Calculated properties

chalcopyrite BeSiN$_2$, +2% biaxial strain parallel to (110), zero out-of-plane strain / PBEsol / calculated smallest direct gap 3.413 eV
TlCl$_2$Br (space group Cm), at 4.5 gigapascals / r2SCAN+rVV10 / calculated band gap 1.9 eV
W$_2$Mo$_2$SiGe$_7$ (space group I4mm) / PET-OMat-S (machine-learned potential) / transverse speed of sound in a polycrystal 3.584 km/s / elastic Debye temperature 475.1 K
SnGeSSe (space group Pmmn) / LDA / calculated band gap 0.0 eV
Al$_4$NSb$_3$ (space group I$\bar{4}$2m), under uniaxial strain of +4.5% in the [110] direction, other dimensions fixed / PBEsol / density of states within about 0.2 eV of the Fermi level 0.114 states/eV per atom / energy relative to the unstrained cell 17.11 meV/atom / uniaxial stress, positive in tension 5.134 GPa
Mg$_3$HgSe$_4$ (space group P$\bar{4}$3m), biaxially strained by +2.4% in the (111) plane / PET-MAD-S 1.6 (machine-learned potential) / mean lattice thermal conductivity at 300 K 3.206 W/(m K) / lattice thermal conductivity across the c axis at 300 K 3.219 W/(m K) / lattice thermal conductivity along the c axis at 300 K 3.180 W/(m K) / mean lattice thermal conductivity at 300 K with a single isotope of each element 3.288 W/(m K)
Ba$_2$CaWO$_6$ (space group I4/m) / PBEsol / bulk modulus 123 GPa
Ta2WRu (space group Fm-3m) / rSCAN (remark: doubtful) / density of states within about 0.2 eV of the Fermi level 0.377 states/eV per atom / mean Fermi velocity 3.256 10⁵ m/s
NiSnF$_6$ (space group R$\bar{3}$) / LDA+U / net moment 0.2 μB per atom
SrThF$_6$ (space group Fm$\bar{3}$m) / r²SCAN / mean electron mass 0.67 electron masses
Ga$_3$PAs$_2$ (space group Imm2) / MVS / calculated smallest direct gap 2.464 eV
HfPt6Si4 (space group P-6m2) / r²SCAN / lowest optical phonon at the zone centre (negative if imaginary) 25.59 cm⁻¹
Bi3Sr4Rb3KAs (space group I4mm) / PBEsol / mean electron mass 0.16 electron masses
ZnSiO3 (space group R3c) / PBEsol / energy of formation -2.1 eV per atom [expt.: ZnSiO3 (phase not stated): formation enthalpy -1260 kJ/mol (298 K)]
ZrCuSi$_2$ (space group P4/nmm) / MACE-MPA-0 (machine-learned potential) / energy of formation -0.5 eV per atom
YSc2InN4 (space group Pmmm) / HSE06 / calculated band gap 1.7 eV
CaPd$_2$Al (space group Pmmn) / PBEsol / lowest optical phonon at the zone centre (negative if imaginary) 78.49 cm⁻¹ / electron-phonon coupling constant λ 0.203 / electrons' mean free path at 300 K 16.73 nm
V$_2$Pt (space group Fmmm) / r2SCAN+SOC (remark: without LO-TO splitting) / top optical phonon 299 cm⁻¹
Na4K3RbS4 (space group I4mm, No. 107), sheared by +1.8% between the [100] and [001] axes / r2SCAN+D4 / calculated smallest direct gap 3.098 eV
Y$_5$SbP$_4$ (space group Immm) / SevenNet-0 (machine-learned potential) (remark: without LO-TO splitting) / top optical phonon 294 cm⁻¹
Ag$_2$Te$_2$Se (space group C2/m) / PBEsol / lowest optical phonon at the zone centre (negative if imaginary) 45.30 cm⁻¹
BaCuSn$_3$ (space group I4mm), biaxially strained by -0.5% in the (100) plane / MACE-MPA-0 (machine-learned potential) / volume 27 Å³ per atom
orthorhombic NiSi (space group Pnma) / LAK / density of states within about 0.2 eV of the Fermi level 0.293 states/eV per atom
Cd$_3$PFI$_2$ (space group Pm) / PBEsol (remark: doubtful) / hole mass (harmonic mean over directions) 0.298 m_e